Calculated properties

bare TiN(100), reaction MoOCl4 → MoOCl3* + Cl* at a full inhibitor layer of butanal (bound by butanal → C4H7O* + ½ H2; 5.6 per nm²), less one molecule per cell,, 1.78 nm² cell | optB88-vdW//r²SCAN+rVV10 (remark: not checked against measurements; from a constrained structure, not a true saddle) | transition-state energy (relative to the separated reactants) -2.71 eV | shift of the transition-state energy by the inhibitor (inhibited less uninhibited surface, each at its best site) 2.06 eV
a-SiO$_2$ (4.1 OH/nm²), reaction O-H* + Mo(NtBu)2(NMe2)2 → O-Mo(NtBu)2(NMe2)* + HNMe2 (Mo(NtBu)2(NMe2)2 = bis(tert-butylimido)bis(dimethylamido)molybdenum) at a full inhibitor layer of (dimethylamino)trimethylsilane (bound by SiMe3(NMe2) + H* → SiC3H9* + C2H7N; 2.8 per nm²), less one molecule per cell,, slab cell with a surface area of 1.45 nm² | optB88-vdW//r²SCAN+rVV10 (remark: not checked against measurements; one patch of a glass that a learned potential made; the slab has a lower form) | transition-state energy (relative to the separated reactants) -0.96 eV | activation barrier (from the adsorbed state) 0.09 eV | reaction energy (from the separated reactants to the adsorbed products) -1.61 eV | reaction energy (from the separated reactants to the separated products) -0.97 eV
bare W(110), reaction [C5H14NSi]* + Ta(NMe2)5 → NMe2* + [C5H14NSi]Ta(NMe2)4* (Ta(NMe2)5 = pentakis(dimethylamido)tantalum) at a full inhibitor layer of (dimethylamino)trimethylsilane (bound by SiMe3(NMe2) → SiC5H14N* + ½ H2; 2.0 per nm²), 1.48 nm² cell | optB88-vdW//r²SCAN+rVV10 (remark: not checked against measurements; from a constrained structure, not a true saddle) | transition-state energy (relative to the separated reactants) 3.69 eV | activation barrier (from the adsorbed state) 4.54 eV
bare Mo(110), reaction Ru(tmm)(CO)3 → C7H5O3Ru* + H* (by C-H scission; Ru(tmm)(CO)3 = tricarbonyl(trimethylenemethane)ruthenium) at a full inhibitor layer of butanal (bound by butanal → C4H7O* + ½ H2; 5.9 per nm²), less one molecule per cell,, 1.54 nm² cell | rev-vdW-DF2//r²SCAN+rVV10 (remark: not checked against measurements; an unconfirmed saddle; the inhibitors move aside, over an unknown barrier) | transition-state energy (relative to the separated reactants) 1.98 eV | activation barrier (from the adsorbed state) 2.27 eV | shift of the transition-state energy by the inhibitor (inhibited less uninhibited surface, each at its best site) 6.59 eV